Q: What does HSE give for Zr₈Ir₃Rh₃Co₂ (Cm, #8) (remark: doubtful: it includes the strain energy of another functional's geometry)?
A: The formation energy referenced to the Pm phases of Zr₄Rh₃Co and Zr₄Ir₃Co is -11.01 meV atom⁻¹.